monoclinic Sr2Ag (010) [C2/m] (8.6 Å thick film) was studied in rev-vdW-DF2, where its average DOS within approximately ±0.2 eV of the Fermi level equals 0.753 states/eV per atom.